DFT results

gas-phase oxidative addition Rh(EtCp)(CO) + SiH2Cl2 → RhH(SiHCl2)(EtCp)(CO) by ωB97X-D3(BJ) → charge on the rhodium centre in the product by Hirshfeld partitioning 0.24 e